Computed values

tetragonal Sc<sub>6</sub>Cu<sub>3</sub>Ga intermetallic [P4/nmm, no. 129]; r2SCAN meta-GGA (remark: the magnetic order is undecided); magnetic moment 0.2 μ_B/atom
monoclinic CsMg<sub>6</sub>BF<sub>16</sub> [C2/m, no. 12]; HSE06 hybrid DFT; calculated energy band gap 8.5 eV
trigonal bismuth sulfide Bi<sub>2</sub>S [P-3m1, no. 164], (0001) slab, different surface termination; r2SCAN+rVV10; work function φ 4.4 eV
monoclinic silver gold oxide AgAuO<sub>2</sub> [P2<sub>1</sub>/c, no. 14]; r2SCAN meta-GGA; magnetic moment 0.0 μ_B/atom